Simulation summary

Task: estimate the r²SCAN+rVV10 result for the reaction Ru(tmm)(CO)3 → Ru(tmm)(CO)2* + CO (Ru(tmm)(CO)3 = tricarbonyl(trimethylenemethane)ruthenium) on β-Si3N4(0001) with 6.0 OH/nm² and 6.0 NH/nm² (surface cell area 1.50 nm²) (remark: this method missed its lab check on barriers; the slab has a lower form).
Answer: activation energy Ea referenced to the adsorbed state 1.80 eV and transition-state level, with the zero of energy at the separated reactants 1.13 eV